Relaxed structures from a DFT study of these cases:
- N on Si's site with added H near the interface of pseudomorphic Si0.5Ge0.5 on Si(001)
- N on Si's site near the interface of pseudomorphic Si0.5Ge0.5 on Si(001)

They can include metastable forms and reference structures, such as a clean host or a free molecule. Learned potentials proposed many of the starting structures, and made any amorphous part.

A periodic cell (Ge60HNSi179, charge +1, net moment 1 μB), relaxed in r2SCAN:
241
Lattice="12.174 0 0 0 12.174 0 0 0 33.1968" pbc="T T T"
Ge 7.91 0.591 0.701
Si 11.591 1.814 0.684
Si 3.046 3.018 0.74
Si 6.679 4.26 0.68
Ge 10.347 5.468 0.674
Ge 1.834 6.666 0.723
Si 5.465 7.959 0.696
Ge 9.117 9.158 0.708
Ge 0.625 10.305 0.707
Si 4.267 11.567 0.735
Ge 0.024 0.018 2.119
Si 3.653 1.205 2.121
Ge 7.252 2.45 2.118
Ge 10.995 3.626 2.108
Si 2.414 4.815 2.119
Ge 6.076 6.106 2.06
Ge 9.786 7.315 2.136
Si 1.227 8.494 2.131
Si 4.892 9.759 2.105
Si 8.481 10.959 2.134
Si 1.86 0.617 3.522
Si 5.443 1.796 3.526
Ge 9.125 3.048 3.53
Si 0.624 4.262 3.527
Ge 4.228 5.479 3.506
Ge 7.897 6.734 3.532
Si 11.633 7.885 3.525
Ge 3.053 9.152 3.515
Si 6.679 10.367 3.518
Ge 10.316 11.562 3.515
Si 6.078 0.004 4.908
Ge 1.22 2.434 4.948
Ge 4.859 3.625 4.95
Si 0.019 6.071 4.894
Si 3.643 7.311 4.907
Si 7.283 8.569 4.903
Ge 10.991 9.709 4.912
Si 2.463 11.009 4.912
Ge 9.722 1.219 4.997
Ge 8.491 4.88 4.971
Si 7.846 0.63 6.334
Ge 1.838 6.672 6.317
Ge 5.468 7.916 6.294
Ge 9.118 9.104 6.326
Ge 0.64 10.432 6.341
Si 4.26 11.609 6.284
Si 11.571 1.829 6.379
Si 3.031 3.068 6.37
Si 6.678 4.234 6.361
Ge 10.387 5.491 6.352
Si 7.258 2.43 7.723
Si 10.984 3.642 7.73
Ge 1.197 8.536 7.74
Ge 4.846 9.79 7.704
Ge 8.547 11.003 7.726
Si 0.005 0.056 7.79
Ge 3.651 1.229 7.75
Si 2.455 4.864 7.753
Ge 6.072 6.068 7.758
Si 9.715 7.296 7.76
Si 5.476 1.886 9.149
Ge 9.123 3.036 9.083
Si 7.913 6.716 9.121
Ge 6.693 10.389 9.149
Si 10.377 11.568 9.143
Si 1.814 0.645 9.171
Ge 0.619 4.26 9.162
Si 4.232 5.468 9.158
Ge 11.52 7.921 9.185
Ge 3.025 9.173 9.181
Si 4.824 3.665 10.538
Ge 8.508 4.897 10.514
Si 2.394 11.019 10.54
Ge 6.103 0.083 10.574
Ge 9.735 1.204 10.553
Si 1.258 2.446 10.583
Si 0.028 6.098 10.569
Ge 3.642 7.29 10.591
Ge 7.305 8.52 10.562
Si 10.912 9.775 10.556
Ge 6.659 4.255 11.946
Ge 10.361 5.514 11.946
Ge 0.578 10.39 11.945
Ge 4.207 11.635 11.947
Si 7.93 0.646 12.005
Ge 11.597 1.827 11.979
Si 3.042 3.095 11.969
Si 1.801 6.673 11.987
Si 5.48 7.913 11.964
Si 9.116 9.209 11.954
Si 3.631 1.293 13.342
Ge 4.873 9.757 13.333
Si 7.329 2.459 13.362
Ge 10.949 3.678 13.411
Si 2.435 4.899 13.39
Ge 6.05 6.109 13.405
Ge 9.688 7.371 13.358
Ge 1.188 8.519 13.372
Si 8.551 11.006 13.354
Si 12.151 12.172 13.4
Ge 1.825 0.644 14.748
Ge 5.465 1.892 14.741
Si 9.087 3.088 14.779
Si 0.623 4.308 14.761
Si 4.222 5.525 14.823
Si 7.904 6.691 14.772
Ge 11.497 7.991 14.842
Ge 3.058 9.107 14.798
Ge 6.719 10.414 14.758
Si 10.341 11.575 14.769
Si 6.055 0.064 16.145
Ge 9.708 1.234 16.162
Ge 1.194 2.492 16.184
Si 4.854 3.713 16.167
Si 8.518 4.903 16.154
Ge 0.013 6.106 16.197
Ge 7.314 8.522 16.168
Ge 2.426 10.969 16.206
Si 3.686 7.337 16.255
Si 10.883 9.83 16.254
Si 7.827 0.662 17.54
Si 3.05 3.104 17.547
Si 6.683 4.333 17.512
Si 11.531 1.85 17.574
Si 10.322 5.493 17.554
Si 1.858 6.735 17.585
Si 5.519 8.012 17.643
Si 9.048 9.194 17.65
Si 0.567 10.375 17.583
Si 4.282 11.65 17.552
Si 12.074 0 18.927
Si 3.594 1.267 18.897
Si 7.275 2.506 18.88
Si 10.933 3.674 18.925
Si 2.442 4.899 18.931
Si 6.101 6.125 18.929
Si 9.771 7.336 18.925
Si 1.289 8.573 18.926
Si 5.037 9.955 18.983
Si 8.247 11.028 18.983
N 6.561 10.738 19.993
Si 5.452 1.848 20.216
Si 1.77 0.606 20.267
Si 9.116 3.022 20.27
Si 0.607 4.266 20.273
Si 4.282 5.476 20.281
Si 7.964 6.639 20.273
Si 11.621 7.922 20.281
Si 3.161 9.195 20.292
Si 10.209 11.536 20.292
H 6.835 9.921 20.6
Si 6.112 12.086 21.377
Si 9.737 1.211 21.641
Si 1.21 2.435 21.631
Si 4.876 3.639 21.643
Si 0.014 6.084 21.642
Si 3.676 7.306 21.633
Si 10.944 9.726 21.629
Si 2.417 10.965 21.632
Si 8.54 4.825 21.655
Si 7.404 8.241 21.845
Si 7.888 0.51 22.894
Si 4.324 11.507 22.887
Si 11.57 1.813 22.996
Si 3.048 3.023 22.985
Si 6.703 4.226 22.999
Si 10.366 5.457 23.002
Si 1.844 6.689 22.991
Si 0.598 10.338 22.99
Si 5.467 7.848 23.05
Si 9.186 9.087 23.053
Si 3.707 1.174 24.291
Si 7.288 2.353 24.302
Si 4.887 9.723 24.34
Si 8.52 10.929 24.347
Si 10.965 3.629 24.36
Si 2.445 4.851 24.351
Si 6.093 6.022 24.398
Si 9.771 7.252 24.4
Si 1.22 8.509 24.35
Si 0.005 12.16 24.352
Si 1.865 0.577 25.673
Si 5.485 1.791 25.702
Si 9.122 2.987 25.681
Si 0.621 4.242 25.715
Si 4.255 5.437 25.738
Si 7.922 6.661 25.734
Si 11.593 7.887 25.741
Si 3.052 9.12 25.7
Si 6.702 10.322 25.715
Si 10.349 11.549 25.709
Si 9.745 1.194 27.077
Si 1.249 2.406 27.051
Si 4.878 3.61 27.081
Si 8.522 4.814 27.067
Si 0.018 6.058 27.093
Si 3.655 7.288 27.068
Si 7.308 8.496 27.08
Si 10.958 9.723 27.077
Si 2.446 10.941 27.065
Si 6.093 12.148 27.074
Si 7.915 0.588 28.436
Si 11.589 1.805 28.419
Si 3.052 3.018 28.44
Si 6.7 4.227 28.442
Si 10.35 5.443 28.43
Si 1.84 6.684 28.446
Si 5.478 7.889 28.433
Si 9.131 9.113 28.44
Si 0.617 10.34 28.427
Si 4.265 11.547 28.434
Si 3.657 1.196 29.803
Si 7.306 2.406 29.81
Si 10.976 3.625 29.794
Si 2.452 4.854 29.799
Si 6.085 6.061 29.794
Si 9.733 7.276 29.79
Si 1.222 8.518 29.795
Si 4.872 9.717 29.789
Si 8.523 10.943 29.803
Si 0.018 12.163 29.795
Si 11.562 7.903 31.141
Si 10.36 11.561 31.148
Si 1.839 0.592 31.174
Si 5.471 1.812 31.172
Si 9.142 3.02 31.155
Si 0.628 4.242 31.156
Si 4.268 5.464 31.174
Si 7.902 6.68 31.157
Si 3.051 9.122 31.159
Si 6.687 10.335 31.155
Si 9.771 1.208 32.523
Si 1.241 2.424 32.536
Si 4.853 3.635 32.544
Si 8.494 4.841 32.504
Si 0.011 6.08 32.488
Si 3.671 7.307 32.524
Si 7.282 8.51 32.515
Si 10.957 9.733 32.497
Si 2.474 10.946 32.535
Si 6.06 12.151 32.522

A periodic cell (Ge60HNSi179, charge +1, net moment 1 μB), relaxed in r2SCAN:
241
Lattice="12.174 0 0 0 12.174 0 0 0 33.1968" pbc="T T T"
Ge 7.921 0.602 0.69
Si 11.601 1.826 0.673
Si 3.056 3.031 0.734
Si 6.689 4.269 0.669
Ge 10.358 5.478 0.664
Ge 1.845 6.679 0.716
Si 5.477 7.969 0.691
Ge 9.128 9.168 0.699
Ge 0.641 10.323 0.699
Si 4.279 11.579 0.729
Ge 0.027 0.03 2.114
Si 3.654 1.214 2.117
Ge 7.252 2.457 2.112
Ge 10.999 3.636 2.102
Si 2.416 4.825 2.115
Ge 6.079 6.111 2.055
Ge 9.788 7.323 2.13
Si 1.23 8.507 2.125
Si 4.895 9.767 2.1
Si 8.482 10.966 2.127
Si 1.861 0.621 3.52
Si 5.444 1.799 3.521
Ge 9.128 3.048 3.521
Si 0.627 4.265 3.524
Ge 4.231 5.483 3.502
Ge 7.902 6.733 3.526
Si 11.636 7.888 3.519
Ge 3.056 9.156 3.512
Si 6.681 10.369 3.513
Ge 10.318 11.563 3.507
Si 6.07 0.004 4.907
Ge 4.85 3.626 4.949
Si 0.015 6.073 4.895
Si 3.638 7.312 4.907
Si 7.276 8.567 4.901
Ge 10.982 9.709 4.911
Si 2.454 11.009 4.914
Ge 9.715 1.218 4.996
Ge 1.213 2.435 4.951
Ge 8.487 4.878 4.971
Si 7.838 0.623 6.33
Ge 1.835 6.666 6.32
Ge 5.463 7.91 6.294
Ge 9.111 9.092 6.324
Ge 0.632 10.421 6.343
Si 4.253 11.604 6.285
Si 11.563 1.819 6.379
Si 3.024 3.062 6.372
Si 6.672 4.228 6.356
Ge 10.385 5.481 6.352
Si 7.242 2.424 7.725
Si 10.972 3.63 7.738
Ge 4.83 9.783 7.71
Ge 8.527 10.991 7.728
Si 12.162 0.043 7.797
Ge 3.637 1.223 7.757
Si 2.443 4.857 7.763
Ge 6.06 6.059 7.763
Si 9.7 7.282 7.766
Ge 1.181 8.525 7.752
Ge 9.103 3.025 9.084
Si 7.9 6.695 9.131
Si 10.356 11.549 9.144
Si 1.799 0.628 9.175
Si 5.464 1.872 9.155
Ge 0.607 4.241 9.171
Si 4.225 5.451 9.165
Ge 11.503 7.897 9.196
Ge 3.014 9.156 9.189
Ge 6.678 10.37 9.154
Ge 8.483 4.876 10.538
Ge 6.077 0.065 10.584
Ge 9.696 1.186 10.552
Si 1.242 2.425 10.596
Si 4.814 3.649 10.555
Si 12.169 6.069 10.591
Ge 3.627 7.271 10.601
Ge 7.284 8.5 10.574
Si 10.881 9.754 10.566
Si 2.373 11.003 10.553
Ge 0.551 10.365 11.945
Si 7.901 0.617 12.016
Ge 11.557 1.81 11.962
Si 3.035 3.063 11.982
Ge 6.641 4.227 11.982
Ge 10.328 5.483 11.983
Si 1.783 6.64 11.984
Si 5.465 7.888 11.98
Si 9.091 9.179 11.972
Ge 4.188 11.607 11.963
Si 3.622 1.264 13.372
Si 7.297 2.416 13.398
Ge 10.902 3.627 13.44
Si 2.416 4.869 13.395
Ge 6.029 6.093 13.438
Ge 9.644 7.345 13.398
Ge 1.157 8.483 13.361
Ge 4.852 9.731 13.355
Si 8.51 10.976 13.371
Si 12.093 12.159 13.38
Ge 1.761 0.636 14.706
Si 0.597 4.27 14.749
Ge 5.455 1.829 14.807
Si 9.05 3.014 14.833
Si 4.194 5.497 14.841
Si 7.864 6.677 14.838
Ge 11.483 7.958 14.845
Ge 3.019 9.069 14.784
Ge 6.694 10.377 14.797
Si 10.305 11.547 14.77
Ge 2.328 10.95 16.126
Ge 9.644 1.141 16.239
Ge 1.165 2.467 16.181
Si 4.838 3.688 16.191
Si 8.484 4.852 16.183
Ge 12.159 6.058 16.187
Si 10.848 9.8 16.24
Si 6.029 12.162 16.237
Si 3.647 7.315 16.265
Ge 7.264 8.515 16.258
Si 3.022 3.082 17.549
Si 4.129 11.599 17.485
Si 11.513 1.816 17.577
Si 6.662 4.284 17.562
Si 10.307 5.439 17.554
Si 1.814 6.69 17.579
Si 0.523 10.351 17.559
Si 7.814 0.481 17.706
Si 5.42 8.023 17.699
Si 9.073 9.162 17.676
Si 12.146 0.004 18.924
Si 3.593 1.237 18.862
Si 7.274 2.422 18.913
Si 10.926 3.642 18.931
Si 2.431 4.873 18.938
Si 6.069 6.121 18.944
Si 9.725 7.274 18.906
Si 1.112 8.497 18.888
Si 4.651 9.925 19.006
Si 8.417 10.853 19.246
Si 5.505 1.556 20.191
Si 1.814 0.586 20.269
Si 9.095 3.072 20.287
Si 0.601 4.246 20.277
Si 4.296 5.379 20.292
Si 7.893 6.798 20.277
Si 11.521 7.891 20.289
Si 2.895 9.074 20.26
Si 10.363 11.584 20.33
N 7.307 10.367 20.587
Si 5.764 11.286 20.707
Si 7.418 8.808 21.506
Si 1.246 2.425 21.631
Si 4.942 3.47 21.604
Si 8.521 4.937 21.633
Si 0.02 6.082 21.638
Si 3.682 7.275 21.597
Si 2.379 10.907 21.631
Si 9.785 1.268 21.656
Si 10.983 9.742 21.66
H 6.87 0.332 22.291
Si 4.372 11.414 22.763
Si 5.559 8.007 22.851
Si 11.613 1.843 23.011
Si 3.094 3.008 22.969
Si 6.723 4.239 22.97
Si 10.37 5.484 22.997
Si 1.867 6.685 22.983
Si 9.175 9.152 23.021
Si 0.608 10.338 23.031
Si 8.07 0.667 23.115
Si 3.783 1.129 24.2
Si 6.134 6.136 24.245
Si 2.488 4.853 24.328
Si 4.906 9.725 24.306
Si 0.032 0.006 24.367
Si 7.378 2.485 24.402
Si 10.998 3.668 24.363
Si 9.77 7.306 24.358
Si 1.253 8.506 24.357
Si 8.587 10.959 24.403
Si 1.936 0.584 25.634
Si 5.518 1.812 25.669
Si 0.665 4.267 25.703
Si 4.319 5.512 25.652
Si 7.932 6.696 25.686
Si 11.6 7.912 25.719
Si 3.088 9.13 25.692
Si 6.718 10.351 25.696
Si 9.195 3.072 25.753
Si 10.403 11.574 25.756
Si 1.292 2.417 27.02
Si 4.907 3.661 27.015
Si 3.688 7.304 27.05
Si 2.478 10.956 27.049
Si 6.116 0.004 27.058
Si 9.78 1.228 27.098
Si 8.552 4.892 27.083
Si 0.038 6.086 27.074
Si 7.324 8.521 27.055
Si 10.998 9.735 27.092
Si 7.936 0.612 28.432
Si 11.636 1.827 28.414
Si 3.089 3.062 28.401
Si 6.718 4.253 28.417
Si 10.382 5.491 28.438
Si 1.864 6.707 28.426
Si 5.504 7.909 28.42
Si 9.149 9.131 28.427
Si 0.658 10.358 28.428
Si 4.293 11.571 28.421
Si 0.046 0.008 29.791
Si 3.68 1.231 29.774
Si 7.319 2.433 29.794
Si 10.999 3.651 29.78
Si 2.468 4.876 29.781
Si 6.1 6.078 29.781
Si 9.756 7.311 29.796
Si 1.253 8.535 29.79
Si 4.893 9.738 29.776
Si 8.54 10.961 29.792
Si 9.161 3.039 31.138
Si 0.647 4.263 31.146
Si 7.919 6.695 31.148
Si 11.587 7.93 31.139
Si 6.705 10.352 31.146
Si 10.38 11.579 31.137
Si 1.868 0.619 31.159
Si 5.487 1.834 31.159
Si 4.282 5.483 31.161
Si 3.076 9.14 31.154
Si 9.781 1.225 32.511
Si 1.253 2.443 32.527
Si 4.86 3.651 32.534
Si 8.505 4.854 32.494
Si 0.023 6.099 32.48
Si 3.684 7.321 32.518
Si 7.291 8.523 32.507
Si 10.973 9.755 32.494
Si 2.491 10.967 32.523
Si 6.069 12.168 32.51

A periodic cell (Ge60HNSi179, charge +2), relaxed in r2SCAN:
241
Lattice="12.174 0 0 0 12.174 0 0 0 33.1968" pbc="T T T"
Ge 7.907 0.593 0.69
Si 11.587 1.818 0.675
Si 3.042 3.021 0.733
Si 6.676 4.26 0.671
Ge 10.344 5.47 0.663
Ge 1.832 6.67 0.714
Si 5.463 7.961 0.687
Ge 9.114 9.161 0.699
Ge 0.623 10.309 0.696
Si 4.263 11.568 0.728
Ge 0.021 0.02 2.114
Si 3.648 1.206 2.117
Ge 7.248 2.449 2.114
Ge 10.994 3.628 2.105
Si 2.411 4.818 2.115
Ge 6.074 6.104 2.055
Ge 9.785 7.315 2.131
Si 1.225 8.497 2.126
Si 4.89 9.759 2.1
Si 8.478 10.959 2.13
Si 1.855 0.62 3.515
Si 5.438 1.798 3.519
Ge 9.121 3.051 3.52
Si 0.622 4.267 3.52
Ge 4.226 5.483 3.499
Ge 7.896 6.735 3.522
Si 11.63 7.89 3.517
Ge 3.051 9.155 3.508
Si 6.676 10.369 3.511
Ge 10.312 11.569 3.506
Si 6.074 0.006 4.908
Ge 1.217 2.437 4.948
Ge 4.855 3.627 4.949
Si 0.018 6.076 4.895
Si 3.642 7.313 4.907
Si 7.282 8.569 4.902
Ge 10.988 9.714 4.911
Si 2.459 11.01 4.912
Ge 9.719 1.223 5
Ge 8.49 4.881 4.973
Si 7.841 0.635 6.331
Ge 10.386 5.495 6.348
Ge 1.838 6.676 6.314
Ge 5.466 7.92 6.291
Ge 9.116 9.109 6.321
Ge 0.636 10.434 6.337
Si 4.256 11.612 6.281
Si 11.569 1.833 6.376
Si 3.027 3.07 6.366
Si 6.675 4.238 6.356
Si 7.255 2.434 7.73
Si 10.983 3.646 7.737
Ge 1.197 8.539 7.746
Ge 4.844 9.794 7.71
Ge 8.543 11.006 7.732
Si 0.003 0.058 7.793
Ge 3.648 1.231 7.755
Si 2.454 4.867 7.758
Ge 6.071 6.073 7.764
Si 9.716 7.301 7.764
Ge 9.121 3.04 9.085
Si 7.913 6.72 9.122
Si 10.375 11.573 9.144
Si 1.811 0.647 9.172
Si 5.473 1.886 9.151
Ge 0.619 4.263 9.164
Si 4.232 5.47 9.159
Ge 11.52 7.926 9.188
Ge 3.025 9.175 9.185
Ge 6.692 10.391 9.151
Si 4.825 3.667 10.546
Ge 8.51 4.902 10.525
Si 2.393 11.022 10.549
Ge 6.099 0.085 10.585
Ge 9.732 1.208 10.561
Si 1.256 2.447 10.591
Si 0.029 6.102 10.579
Ge 3.644 7.292 10.6
Ge 7.307 8.523 10.572
Si 10.913 9.781 10.565
Si 7.929 0.645 12.01
Ge 11.596 1.826 11.984
Si 3.042 3.096 11.973
Ge 6.66 4.256 11.951
Ge 10.364 5.516 11.953
Si 1.803 6.676 11.993
Si 5.482 7.914 11.97
Si 9.119 9.21 11.96
Ge 0.58 10.39 11.952
Ge 4.205 11.633 11.955
Ge 4.876 9.758 13.346
Si 12.149 0 13.41
Si 3.63 1.294 13.352
Si 7.33 2.46 13.371
Ge 10.95 3.679 13.421
Si 2.438 4.9 13.398
Ge 6.053 6.111 13.415
Ge 9.693 7.373 13.37
Ge 1.192 8.522 13.386
Si 8.553 11.006 13.364
Ge 5.465 1.892 14.747
Ge 1.826 0.643 14.754
Si 9.089 3.088 14.785
Si 0.627 4.309 14.767
Si 4.225 5.527 14.83
Si 7.907 6.693 14.779
Ge 3.062 9.108 14.809
Ge 6.722 10.414 14.768
Si 10.342 11.573 14.778
Ge 11.501 7.991 14.852
Si 6.055 0.065 16.153
Ge 9.708 1.235 16.169
Ge 1.196 2.493 16.193
Si 4.857 3.715 16.174
Si 8.521 4.904 16.162
Ge 0.017 6.105 16.208
Ge 7.317 8.522 16.178
Ge 2.426 10.972 16.215
Si 3.694 7.338 16.268
Si 10.882 9.829 16.268
Si 7.832 0.657 17.545
Si 6.688 4.331 17.519
Si 11.535 1.844 17.58
Si 3.055 3.101 17.552
Si 10.325 5.489 17.563
Si 1.864 6.733 17.593
Si 0.571 10.369 17.591
Si 4.285 11.643 17.559
Si 5.526 8.01 17.655
Si 9.05 9.189 17.662
Si 3.599 1.263 18.901
Si 7.278 2.501 18.884
Si 10.936 3.668 18.931
Si 2.448 4.896 18.938
Si 6.114 6.122 18.938
Si 9.769 7.328 18.937
Si 1.296 8.57 18.937
Si 12.076 12.169 18.936
Si 5.046 9.955 18.993
Si 8.243 11.025 18.988
N 6.558 10.755 19.981
Si 5.455 1.85 20.222
Si 1.775 0.603 20.27
Si 9.119 3.018 20.274
Si 0.611 4.264 20.277
Si 4.289 5.481 20.286
Si 7.964 6.651 20.295
Si 11.622 7.923 20.285
Si 3.17 9.193 20.298
Si 10.206 11.528 20.291
H 6.838 9.923 20.598
Si 6.113 12.084 21.373
Si 9.737 1.202 21.642
Si 1.212 2.432 21.633
Si 4.877 3.64 21.643
Si 0.016 6.082 21.644
Si 3.686 7.308 21.643
Si 10.938 9.722 21.636
Si 2.42 10.961 21.635
Si 8.541 4.823 21.654
Si 7.381 8.314 21.787
Si 7.886 0.503 22.892
Si 4.331 11.502 22.886
Si 11.57 1.807 22.995
Si 3.051 3.02 22.987
Si 6.707 4.223 23
Si 10.367 5.454 23.001
Si 1.849 6.686 22.991
Si 5.498 7.845 23.039
Si 9.168 9.069 23.039
Si 0.598 10.334 22.988
Si 3.71 1.166 24.288
Si 7.288 2.344 24.299
Si 1.221 8.505 24.349
Si 4.892 9.71 24.333
Si 8.524 10.917 24.338
Si 10.964 3.623 24.358
Si 2.445 4.846 24.352
Si 6.094 6.017 24.396
Si 9.77 7.25 24.397
Si 0.006 12.154 24.352
Si 1.867 0.574 25.671
Si 5.486 1.786 25.699
Si 9.12 2.985 25.677
Si 0.619 4.238 25.712
Si 4.258 5.435 25.735
Si 7.923 6.66 25.73
Si 11.592 7.884 25.736
Si 3.055 9.117 25.695
Si 6.704 10.32 25.707
Si 10.347 11.545 25.703
Si 1.248 2.401 27.048
Si 9.744 1.188 27.071
Si 4.878 3.604 27.077
Si 8.521 4.811 27.064
Si 0.017 6.054 27.089
Si 3.656 7.285 27.063
Si 7.309 8.494 27.075
Si 10.957 9.719 27.072
Si 2.447 10.935 27.06
Si 6.093 12.141 27.069
Si 7.913 0.587 28.43
Si 11.586 1.803 28.413
Si 3.052 3.016 28.435
Si 6.699 4.227 28.436
Si 10.349 5.443 28.425
Si 1.84 6.681 28.44
Si 5.478 7.888 28.426
Si 9.13 9.113 28.434
Si 0.616 10.338 28.42
Si 4.265 11.544 28.428
Si 3.656 1.191 29.797
Si 7.303 2.402 29.803
Si 10.974 3.622 29.788
Si 2.452 4.851 29.794
Si 6.084 6.059 29.788
Si 9.732 7.275 29.785
Si 1.221 8.515 29.788
Si 4.871 9.713 29.783
Si 8.522 10.94 29.797
Si 0.017 12.159 29.789
Si 9.139 3.021 31.146
Si 0.626 4.241 31.148
Si 7.901 6.682 31.15
Si 11.56 7.904 31.133
Si 6.685 10.336 31.147
Si 10.358 11.563 31.14
Si 1.837 0.593 31.165
Si 5.468 1.813 31.165
Si 4.267 5.464 31.167
Si 3.049 9.121 31.151
Si 9.769 1.208 32.517
Si 1.239 2.424 32.531
Si 4.849 3.634 32.538
Si 8.491 4.84 32.498
Si 0.01 6.079 32.481
Si 3.669 7.306 32.517
Si 7.279 8.509 32.509
Si 10.956 9.732 32.491
Si 2.473 10.945 32.527
Si 6.057 12.15 32.516
